Relaxed structures from a DFT study of Ru(CH2CHCHCH2)(PhEt) adsorbed on Ru(0001) precovered with 0.6 PhEt per nm²

They can include metastable forms and reference structures, such as a clean host or a free molecule. Learned potentials proposed many of the starting structures, and made any amorphous part.

A slab (C20H26Ru101), relaxed in rev-vdW-DF2 with the first 50 atoms held:
147
Lattice="13.5531 0 0 -6.7765 11.7373 0 0 0 25" pbc="T T F"
Ru 0 1.565 6
Ru 2.711 1.565 6
Ru 5.421 1.565 6
Ru 8.132 1.565 6
Ru 10.842 1.565 6
Ru -1.355 3.912 6
Ru 1.355 3.912 6
Ru 4.066 3.912 6
Ru 6.777 3.912 6
Ru 9.487 3.912 6
Ru -2.711 6.26 6
Ru 0 6.26 6
Ru 2.711 6.26 6
Ru 5.421 6.26 6
Ru 8.132 6.26 6
Ru -4.066 8.607 6
Ru -1.355 8.607 6
Ru 1.355 8.607 6
Ru 4.066 8.607 6
Ru 6.776 8.607 6
Ru -5.421 10.955 6
Ru -2.711 10.955 6
Ru 0 10.955 6
Ru 2.711 10.955 6
Ru 5.421 10.955 6
Ru 1.355 0.782 8.138
Ru 4.066 0.782 8.138
Ru 6.777 0.782 8.138
Ru 9.487 0.782 8.138
Ru 12.198 0.782 8.138
Ru 0 3.13 8.138
Ru 2.711 3.13 8.138
Ru 5.421 3.13 8.138
Ru 8.132 3.13 8.138
Ru 10.843 3.13 8.138
Ru -1.355 5.477 8.138
Ru 1.355 5.477 8.138
Ru 4.066 5.477 8.138
Ru 6.777 5.477 8.138
Ru 9.487 5.477 8.138
Ru -2.711 7.825 8.138
Ru 0 7.825 8.138
Ru 2.711 7.825 8.138
Ru 5.421 7.825 8.138
Ru 8.132 7.825 8.138
Ru -4.066 10.172 8.138
Ru -1.355 10.172 8.138
Ru 1.355 10.172 8.138
Ru 4.066 10.172 8.138
Ru 6.777 10.172 8.138
Ru -0.012 1.56 10.268
Ru 2.717 1.569 10.284
Ru 5.423 1.56 10.271
Ru 8.128 1.565 10.279
Ru 10.848 1.568 10.261
Ru -1.351 3.906 10.265
Ru 1.352 3.911 10.274
Ru 4.073 3.904 10.267
Ru 6.766 3.908 10.278
Ru 9.486 3.916 10.273
Ru -2.705 6.259 10.273
Ru -0.007 6.256 10.278
Ru 2.698 6.271 10.266
Ru 5.423 6.263 10.254
Ru 8.14 6.271 10.268
Ru -4.059 8.616 10.278
Ru -1.354 8.614 10.277
Ru 1.351 8.615 10.28
Ru 4.067 8.604 10.27
Ru 6.774 8.603 10.281
Ru -5.42 10.957 10.27
Ru -2.707 10.952 10.262
Ru -0.003 10.955 10.264
Ru 2.711 10.961 10.275
Ru 5.42 10.957 10.273
Ru 1.385 0.759 12.316
Ru 9.47 0.755 12.322
Ru 2.715 3.11 12.327
Ru 8.128 3.116 12.326
Ru -1.358 5.508 12.329
Ru 1.331 5.5 12.315
Ru 9.507 5.493 12.308
Ru -2.699 7.831 12.333
Ru 0.006 7.824 12.339
Ru 2.659 7.847 12.333
Ru 8.18 7.858 12.336
Ru -4.058 10.185 12.327
Ru -1.352 10.154 12.336
Ru 1.356 10.178 12.334
Ru 4.048 10.152 12.323
Ru 6.788 10.164 12.319
Ru 4.022 0.767 12.379
Ru 6.829 0.755 12.379
Ru 0.045 3.141 12.444
Ru 10.797 3.165 12.435
Ru 4.003 5.49 12.366
Ru 6.837 5.493 12.396
Ru 5.423 7.811 12.38
Ru 12.204 0.719 12.462
Ru 5.423 3.188 12.473
Ru 5.46 1.552 14.417
C 5.386 4.159 14.446
C 11.373 1.124 14.522
C 0.039 2.258 14.531
C 10.713 2.43 14.52
C -0.596 3.54 14.537
C -2.054 3.626 14.523
C 6.638 4.94 14.538
C 4.148 4.97 14.491
C 4.187 6.396 14.486
C 5.436 7.149 14.481
C 12.805 1.017 14.579
C 6.67 6.363 14.569
H 8.12 7.994 14.57
H 3.281 6.934 14.789
H 10.794 0.279 14.91
H 1.064 2.195 14.912
H 9.693 2.476 14.914
H -0.047 4.395 14.938
H 7.522 4.407 14.906
H -2.504 4.545 14.907
H 3.241 4.476 14.855
H 8.777 6.398 15.002
H 5.424 8.098 15.032
H -5.88 11.419 14.976
C 7.895 7.048 15.132
H 6.079 10.663 15.078
H 5.356 3.33 15.241
H -1.962 10.744 15.262
H 0.121 11.133 15.323
H -3.564 11.63 15.266
C 6.638 11.585 15.329
C -2.487 11.689 15.431
C 7.035 0.457 15.542
H 8.073 0.789 15.475
C 4.771 0.892 16.383
C 6.176 1.145 16.442
C 7.738 7.428 16.611
C 13.408 0.07 16.847
H 6.914 8.14 16.762
H 4.088 1.541 16.937
H 6.54 1.983 17.043
H 8.662 7.893 16.986
H 0.421 0.975 17.117
H 12.381 0.19 17.225
H 7.529 6.533 17.219
H 7.092 10.954 17.368
